Compound & Functional & Remark & Formation energy relative to CH$_{4}$(g) and H$_{2}$(g) [eV] \\
\hline
CH$_{2}$C(C)CC/RuAl(110) with mixed Al/Ru termination & rev-vdW-DF2 & this method missed its lab check & 6.25 \\